Simulation summary

PBEsol on r2SCAN geometries predicts that the recoil ejection of OH from the surface of Si0.5Ge0.5(100), with OH on each dimer's Si and H on its Ge, on alternate sides of the row (T = 0 K, supercell area 1.22 nm², outward normal recoil of the whole OH species, with its O atom 0.57 Å deeper than the topmost atom and 1 O–Si bond to the surface) (remark: not checked against measurements) has an energy required to fully detach neutral OH without re-optimisation of either fragment of 5.06 eV.
RPBE on r2SCAN geometries gives the recoil ejection of SiCl3 from the surface of initially clean Si(100)-p(2×2) (asymmetric dimers) with 6.8 HCl/nm² added (entire SiCl3 fragment knocked perpendicularly away from the surface, initially held by 1 Si–Si bond with its Si atom 1.03 Å lower than the highest atom, lateral cell area 1.18 nm², 0 K) (remark: the same calculation in r2SCAN missed its lab check on differences between elements' cohesive energies) an energy required to fully detach neutral SiCl3 without re-optimisation of either fragment of 2.37 eV.
HSE06 on r2SCAN geometries gives the recoil ejection of NH2 from the surface of rearranged form of α-cristobalite SiO2(101) with NH2 (T = 0 K, supercell area 1.63 nm², outward normal recoil of the whole NH2 species, with its N atom 0.89 Å deeper than the topmost atom and 1 N–Si bond to the surface) (remark: not checked against measurements) an energy required to fully detach neutral NH2 without re-optimisation of either fragment of 5.24 eV.